Computed values

Q: What does harmonic transition-state theory on optB88-vdW//rev-vdW-DF2 give for the reaction CH2CHCH2* → CH2CHCH* + H* on Rh(100) (remark: the same calculation in rev-vdW-DF2 missed its lab check on barriers)?
A: The log10(kf/s⁻¹) at 200 °C is 9.2, the log10(kf/s⁻¹) at 300 °C is 9.8, the log10(kf/s⁻¹) at 400 °C is 10.2 and the log10(k_rev/s⁻¹) at 300 °C, per site at unit coverages is 8.6.

Q: What does r²SCAN ΔSCF give for an N atom (bonded to 5 Ti at 2.04 to 2.10 Å; 2.3 Å from the defect's centre; 2.2 Å into the electrode from the electrode's outer plane) at a Ti vacancy (in the electrode's outer plane) in a stack of TiN(001)/m-HfO₂(010)/TiN(001) (+3.7 O/nm²) (remark: atoms' shifts narrowly missed their lab check; one small model of the interface; includes a wider rearrangement of the stack; atoms move off their sites)?
A: The N 1s chemical shift relative to the same atom in the absence of the defect is -0.56 eV.

Task: estimate the r²SCAN+rVV10 result for the band of the antisymmetric deformation of CH3 bonded to N (12 modes per cell) at the reacting site after the step O-H* + HfCp(NMe2)3 → O-Hf(NMe2)3* + CpH on α-cristobalite SiO2(101) with 4.9 single silanols per nm² (1.6 nm² cell) (remark: not checked against measurements; the product may have lower forms).
Answer: out-of-plane IR intensity per cell 24 km/mol

Task: estimate the r²SCAN+rVV10 on rescaled r²SCAN geometries result for P trapped at a vacancy of Co in CoAl in Pm-3m (P next to 8 Al and 6 Co, including the vacancy's formation, P taken from P2 gas, removed Co referred to the pure element) (remark: not checked against measurements; run without spin, though r2SCAN would give the crystal moments).
Answer: solution energy without ZPE correction 1.55 eV and E_sol incl. r2SCAN ZPE 1.57 eV